Simulation summary

Formula & System & Functional & Remark & Result \\
\hline
bare Mo(110) & surface Mo atom (bonded to 10 Mo, and to Cl of the adsorbate; level with the adsorbate-free surface's top heavy atom; one of 6 alike) beside reacted Cl2 (split into 2 × Cl (on Mo)), coverage 0.89 per nm² & r2SCAN ΔSCF on r2SCAN+rVV10 geometries & other products may be lower & molybdenum 3d5/2 electron binding energy below the Fermi level after calibration against a single experimental peak 227.74 eV; Mo 3d5/2 core-level shift with respect to the substrate line -0.15 eV; Mo 3d5/2 XPS shift due to initial-state effects, measured from the substrate's own peak 0.01 eV; core-hole screening contribution to the Mo 3d5/2 BE shift relative to the substrate signal -0.16 eV \\
bare C54-TiSi2(001) & reaction [C5H4N]* + HfCl4 → Cl* + [C5H4N]HfCl3* at a full inhibitor layer of pyridine (bound by pyridine → C5H4N* + H*; 3.8 per nm²), less one molecule per cell,, 1.57 nm² cell & rev-vdW-DF2//r2SCAN+rVV10 & not checked against measurements; the slab has a lower form; the top may be a constrained point on the way into the layer & saddle-point energy relative to the isolated reactants 0.02 eV \\